Calculated properties

formula; symmetry; case; theory; remark; result
AlCoMn2; F-43m, No. 216; indium-on-cobalt substitution (In_Co), 1 out of 8; GGA-PBEsol; doubtful; ΔE_sub 2.6 eV
chalcopyrite CdGeAs2; -; tungsten-on-germanium substitution (W_Ge), 1 out of 8; MS1; doubtful: the moment doesn't fit the electron count, so bands are partly filled on this k-mesh; "total spin moment m_s of the cell 1.521 μ_B; highest spin moment of any atom 0.889 μ_B"
MnW2Ti; F-43m, No. 216; molybdenum-on-manganese substitution (Mo_Mn), 1 out of 8; optB88-vdW; doubtful: it includes the strain energy of another functional's geometry; ΔE_sub 0.1 eV
Cu4Co; -; (0001) slab, film thickness ~10 Å, {111}-oriented with respect to the parent cubic axes, Ru in place of the outermost Cu; LDA (VWN); -; net magnetization 0.4 μ_B/atom